Computed values

Formula; Space group; Method; Remark; Result
tetragonal AuInPd2 intermetallic; P4/mmm, tetragonal; vdW-DF2; -; cell volume per atom 19.3 Å³ per atom
tetragonal Ba2Mg2P2O; I4/mmm, tetragonal; PBEsol; -; compression modulus 46 GPa
cubic La7Tl intermetallic; Fm-3m, cubic; LAK; doubtful: it includes the strain energy of another functional's geometry; E_f -0.01 eV per atom
Ca4SnP; P4/mmm; PBEsol; -; "C33 84.51 GPa; C44 16.15 GPa; direction-averaged Drude plasma frequency 2.367 eV; ωp (basal plane) 2.199 eV; ħω_p,c 2.672 eV; ρ × λ (directional average) 33.55 10⁻¹⁶ Ω m²"